Computed values

r2SCAN+rVV10 run on Cs2(N3)I in P4/mbm finished: shear elastic modulus = 9 GPa, elastic modulus = 24 GPa